Calculations on a W-on-Lu substitution (site 2 of 2) in X1-lutetium orthosilicate (on 1 of 8 sublattice sites) with HSE06 yield a unit-cell edge length a of 8.998 Å, a unit-cell parameter b of 6.638 Å, a c of 6.591 Å, a ⟨dNN⟩ (dopant site, 7-fold coordination) of 2.263 Å and a ΔV_atom/V_atom of -1.257 %.
Calculations on a Sb-on-Mg substitution in Cd3 Mg2 S1 Te4 (No. 8) (on 1 of 6 sublattice sites) with r²SCAN yield a unit-cell edge length a of 7.830 Å, a unit-cell parameter b of 22.74 Å, a c of 4.513 Å, a ⟨dNN⟩ at the dopant site of 2.769 Å and a ΔV_atom/V_atom of 1.653 %.
With r²SCAN, we obtain for Mn1 Mo2 Ti1 (No. 216) a unit-cell edge length a of 6.117 Å.
With r²SCAN, we obtain for a Hg-on-Cd substitution in Bi2 Cd1 K2 Rb2 (No. 166) (on 1 of 4 sublattice sites) a unit-cell edge length a of 6.295 Å, a c of 30.15 Å, a ⟨dNN⟩ (dopant site, 2-fold coordination) of 2.764 Å and a ΔV_atom/V_atom of -0.234 %.
Calculations on Al1 B2 N2 P1 (No. 119) with r²SCAN yield a unit-cell edge length a of 2.981 Å and a c of 12.64 Å.
With r²SCAN, we obtain for a Hg-on-Zn substitution in chalcopyrite zinc silicon arsenide (No. 122) (on 1 of 16 sublattice sites) a unit-cell edge length a of 5.623 Å, a c of 10.94 Å, a ⟨dNN⟩ (dopant site, 4-fold coordination) of 2.595 Å and a ΔV_atom/V_atom of 0.726 %.
Calculations on Y8BiTe4Se3 (R-3m) with r²SCAN yield a unit-cell edge length a of 8.519 Å and a c of 21.10 Å.
With r²SCAN, we obtain for P substituting for O in Sr4IrO6 (R-3c) (1 in 24) a unit-cell edge length a of 9.684 Å, a c of 12.11 Å, a ⟨dNN⟩ at the dopant site of 1.706 Å and a ΔV_atom/V_atom of 2.152 %.
Calculations on Ag1 Mg1 Sn1 (No. 139) with r²SCAN yield a unit-cell edge length a of 3.264 Å and a c of 24.41 Å.
With r²SCAN, we obtain for LaNi2O4 (C2/c) a unit-cell edge length a of 8.189 Å, a unit-cell parameter b of 9.688 Å and a c of 5.793 Å.
With r²SCAN, we obtain for magnesium silicide (No. 129) a unit-cell edge length a of 4.157 Å and a c of 6.876 Å.
With r²SCAN, we obtain for a Cd-on-Ga substitution (next to 4 Sb) in As2 Ga7 P2 Sb3 (No. 1) (on 1 of 14 sublattice sites) a unit-cell edge length a of 4.066 Å, a unit-cell parameter b of 5.819 Å, a c of 15.01 Å, a ⟨dNN⟩ (dopant site, 4-fold coordination) of 2.730 Å and a ΔV_atom/V_atom of 0.891 %.